Simulation summary

α-cristobalite SiO$_2$(101) with a surface fluorine density of 4.9 nm⁻², etch step (*O)3SiF + H(g) → (*O)2SiF• + *OH (H• breaking the Si-O back bond, from the O side), 1.63 nm² surface cell; r2SCAN+rVV10; zero-point energy term ΔZPE in the reaction barrier from the adsorbed state: 0.05 eV; ΔZPE (separated reactants → TS): 0.08 eV; change in zero-point energy upon adsorption, before reaction: 0.03 eV; ZPE(product) − ZPE(separated reactants): 0.23 eV
gaseous Co(acac)(C4H6)⁻, anion of: (acetylacetonato)(butadiene)cobalt; ωB97M-V//ωB97X-D3(BJ) (remark: a ground state's spin is unsure); multiplicity of the electronic ground state: 4
germanium at the Σ11 (113)[1-10] symmetric tilt boundary of body-centered cubic Mo, one solute per 0.99 nm² of boundary area; r2SCAN (remark: only its sign was checked against measurements); effect of solute on work of separation, per solute atom, Rice-Wang (positive = cohesion-enhancing, negative = embrittling), ground-state solute site on either fracture surface: -1.06 eV; change in ideal work of separation per area, solute in its most stable free-surface site on either side: -0.17 J/m2
H-covered Ge(001)-2×1, reaction Cl(g) + H* → HCl(g) (abstraction by a radical) at a surface Ge atom, 2.56 nm² cell; HSE06-D3(BJ)//r2SCAN+rVV10 (remark: not checked against measurements; the path is probably at a poor site); energy change on going from the separated reactants to the separated products: -1.42 eV; energy of the adsorbed products relative to the separated reactants, before desorption: -1.70 eV; product desorption energy: 0.28 eV
bare Rh(111) substrate, ordered monolayer of the phosphonic acid C11H25O4P (R-PO(OH)2 → RPO3H* + ½ H2, R = 11-hydroxyundecyl), areal density 3.22 nm⁻², 1-molecule supercell; rev-vdW-DF2 (remark: this kind of calculation missed its lab check; such tilts were far too large); off-normal tilt of the molecular chains: 53 deg
Sb substituting for Si at the coincidence interface of tetragonal MoSi$_2$(110) with Ta-terminated WC-type TaN(0001), interfacial solute density of one atom per 0.71 nm², 4:9 surface cells in coincidence at 0.1°, TaN side strained by 2.8% and 2.5%; r2SCAN (remark: not checked against measurements; an idealized interface, with no sites tried inside the TaN; the host has moments that may be an artifact; the conductor would break within itself first); surface segregation energy from a substitutional site in bulk MoSi$_2$ to the TaN fracture surface (negative if favorable): -3.63 eV
amorphous In-Ga-O with In:Ga = 3:1, O atom (bonded to 3 In and 1 Ga; 2.84 Å from the defect) at an O vacancy (charge 0; the missing O was bonded to 3 In and 1 Ga; nearest metals In at 1.7 Å, In at 2.0 Å, Ga at 2.4 Å, In at 2.7 Å and In at 3.6 Å); r2SCAN (remark: such values missed their lab check; a learned potential made the glass; the sign means little, as η is near 1); ¹⁷O quadrupolar coupling constant C_Q: 2.38 MHz; asymmetry parameter of the nuclear quadrupole interaction: 0.94
the first intermediate in the aqueous cleavage of the Si-C bond of SiF3-CH2F (a cluster model of a low-k film, as made or after a plasma) by HF2⁻, 3 further explicit waters, etchant at 1 mol/L, associative path; at this point: adduct; B3LYP-D4/C-PCM; d(Si–C) for the bond to the leaving group: 1.891 Å
amorphous In-Ga-O with In:Ga = 2:1, O atom (bonded to 1 In and 2 Ga; 2.79 Å from the defect) at interstitial H (charge -1; as H on metal; nearest metals In at 1.8 Å, In at 2.0 Å, Ga at 2.4 Å, Ga at 3.3 Å and Ga at 3.6 Å); LAK on r2SCAN geometries (remark: such values missed their lab check; a learned potential made the glass; usually not the lowest form at this charge; the sign means little, as η is near 1); ¹⁷O quadrupolar coupling constant C_Q: -3.48 MHz
dissociation of adsorbed Al(CH$_3$CH(CH$_2$)CH$_3$)(cyclopentadienyl) into adsorbed Al(cyclopentadienyl) and adsorbed CH$_3$CH(CH$_2$)CH$_3$ on the Al-terminated (110) surface of Al$_3$Ti; harmonic transition-state theory on r2SCAN+rVV10//rev-vdW-DF2 (remark: the same calculation in rev-vdW-DF2 missed its lab check on barriers; no saddle, as the path falls straight to the products); log10 of the forward rate coefficient in s⁻¹ at 200 °C: 10.5; log10 of the forward rate coefficient in s⁻¹ at 300 °C: 10.9; log10 of the forward rate coefficient in s⁻¹ at 400 °C: 11.1; log10 of the site-normalized backward rate constant in s⁻¹ at unit coverages, 300 °C: 10.0
monoclinic ZrO2 in P21/c, La on Zr's site next to Ti on Zr's site, charge 0, spin 1/2, about C1 symmetry, nucleus: Zr with 7 O at 2.01 to 2.35 Å, 2.16 Å from the atom with the most spin; DD-PBE0 on HSE06 geometries (remark: a lower, rearranged state exists; the isotropic part lacks core polarization); ⁹¹Zr anisotropic hyperfine coupling constant b (A∥ = a + 2b): -0.85 MHz
the bcc V(110) / hcp Ru(0001) junction, listed from the bottom up, strained by up to 2.5%, close-packed rows parallel; PBEsol + Landauer transport (remark: the same calculation in r2SCAN missed its lab check; an idealized interface; its magnetic state is unsure); RA product: 0.561 fΩ m²; mean reflection coefficient for electrons arriving from the bottom V layer: 56.9 %; ⟨R⟩ for electrons impinging from the top Ru lead: 45.5 %; area-normalised Landauer conductance, G/A: 0.9132 ×10¹⁵ S/m²